DFT results

NiRh2Mo3 (space group P-6m2, hexagonal); WC; density of states within about 0.2 eV of the Fermi energy: 0.972 states/eV per atom
Zr2VAl3 (space group R-3m), spins alternating (0001) planes; DFT-PBEsol; volume: 17.3 Å³ per atom
BaZnSb2 (space group P4/nmm), +1.6% biaxial strain in the (001) plane; DFT-PBEsol; volume: 29.4 Å³ per atom
PdFeSc4 (space group P4/mmm, tetragonal); PET-OMat-S (machine-learned potential) (remark: without LO-TO splitting); highest optical phonon frequency at Γ: 276 cm^-1
rock-salt CdTe (space group Fm-3m), +0.8% uniaxial strain along [001]; DFT-HSE06; calculated energy band gap: 0.00 eV; vs experiment: unstrained CdTe (phase not stated): band gap 1.5 eV (rounded value)
Cd3AsCl3 (space group Pm, monoclinic); DFT-r2SCAN; heat of formation: -0.91 eV per atom
ordered NaBa0.5Sr0.25Ca0.25Bi (space group C2/m, monoclinic); DFT-PBEsol; lowest zone-centre optic mode frequency (negative when imaginary): 17.11 cm^-1
TiCaSeO6 (space group P312, trigonal); DFT-r2SCAN (remark: doubtful); hole effective mass (harmonic mean over directions): 5.440 m_e
MoAu3Te4 (space group P-43m); DFT-HSE06; net spin moment: 0.12 μ_B/atom
ordered Rb0.5Cs2.5As (space group P3m1, trigonal); DFT-PBEsol; B0: 11 GPa
Ag3Na3As2 (space group R-3m, rhombohedral); DFT-HSE06; volume: 23.7 Å³ per atom
CdAuAgSiSe4 (space group I-4, tetragonal); DFT-HSE06; calculated energy band gap: 0.98 eV
SnZnAg2STe3 (space group Cm, monoclinic), +2% (001) biaxial strain; DFT-r2SCAN; volume: 30.0 Å³ per atom
NbTiSe2Te2 (space group C2/m, monoclinic); r2SCAN+D3(BJ); volume: 24.8 Å³ per atom
Mg2NiGaO6 (space group R3); DFT-PBEsol; heat of formation: -1.69 eV per atom
GaAg2Ca3 (space group P4/mmm, tetragonal); rMS-RPBEl; calculated energy band gap: 0.00 eV
Al4Hf5 (space group P6_3/mcm, hexagonal); DFT-HSE06; density of states within about 0.4 eV of the Fermi energy: 0.602 states/eV per atom
IrSnTe4 (space group P2/m); BEEF-vdW; heat of formation: -0.20 eV per atom
RuRbS2 (space group C2/c, monoclinic), at 4.5 GPa; DFT-r2SCAN; volume: 22.8 Å³ per atom
Al5Co3Mn3Ge (space group Cmm2, orthorhombic); DFT-r2SCAN; density of states within about 0.4 eV of the Fermi energy: 0.385 states/eV per atom; spin polarization ratio near the Fermi energy: -20.13 %; max. atomic spin moment ms: 3.088 Bohr magnetons
ordered Si0.5Ge0.5 (space group Pmma, orthorhombic); DFT-r2SCAN; volume: 21.3 Å³ per atom
C7H5NO5 (space group P-1); N12; hole effective mass (harmonic mean over directions): 3.565 m_e
Bi2SnBa2 (space group Immm, orthorhombic); DFT-HSE06; density of states within about 0.2 eV of the Fermi energy: 0.357 states/eV per atom
CuAu-ordered Ga2PAs (space group P-4m2); DFT (LDA); volume: 21.1 Å³ per atom
Au2CdGeS4 (space group Pmn21), +1.6% biaxial strain in the (100) plane; WC; calculated energy band gap: 1.10 eV
C10H22Cl4Se2Sn (space group C2/c, monoclinic), at 2 GPa; rVV10; me*: 2.90 m_e
ZnCd5STe5 (space group P3m1, trigonal); PET-OMat-S+D3(BJ) (machine-learned potential); c44: 11.40 GPa; Poisson's ratio νH in the Hill approximation: 0.358; polycrystalline longitudinal elastic wave velocity vl: 3.290 km s⁻¹; transverse sound velocity vt of the polycrystalline aggregate: 1.545 km s⁻¹; θD from the mean sound velocity: 163.2 K
Au3Bi (space group Pmmn); MACE-MPA-0 (machine-learned potential); B0: 89 GPa
Ac2SiI2 (space group P-3m1); rev-vdW-DF2; volume: 40.8 Å³ per atom
ordered Sr0.5Ca0.5HfO3 (space group P4/mmm, tetragonal); MACE-MPA-0 (machine-learned potential); lowest zone-centre optic mode frequency (negative when imaginary): -134.6 cm^-1
PbSn3Se2Te2 (space group Fmm2, orthorhombic); WC (remark: doubtful: it includes the strain energy of another functional's geometry); heat of formation: -0.34 eV per atom
MnLaBaO4 (space group I4mm, tetragonal); DFT-r2SCAN; heat of formation: -3.01 eV per atom